First-principles data

* rhombohedral La$_{2}$GeI$_{2}$ in R$\bar{3}$m, No. 166, H$_{\mathrm{i}}$ center: r²SCAN+rVV10 with HSE06 band edges (remark: further charges may be stable) (-1/+1) charge transition level above the VBM 0.59 eV, (-1/+1) charge transition level below the CBM 0.11 eV
* monoclinic zirconium dioxide, La$_{\mathrm{Zr}}$–Ca$_{\mathrm{Zr}}$ center: DFT-r2SCAN pairing energy (Ca$_{\mathrm{Zr}}$′′ + La$_{\mathrm{Zr}}$′ ⇌ (Ca$_{\mathrm{Zr}}$–La$_{\mathrm{Zr}}$)′′′, isolated defects minus complex) -0.24 eV